According to PBE+D3, a substitutional In impurity at the Si site (next to 3 C) in CSi3 (R3m) (1 in 21) (remark: doubtful: it includes the strain energy of another functional's geometry) has a substitution energy of -0.48 eV.
According to DFT (LDA), a substitutional Ge impurity at the Sc site (9-fold site) in ScSbSeTe2 (Cm) (1 in 6) (remark: doubtful) has a total spin moment per cell of 0.047 Bohr magnetons and a highest spin magnetic moment among all atomic sites of 0.008 Bohr magnetons.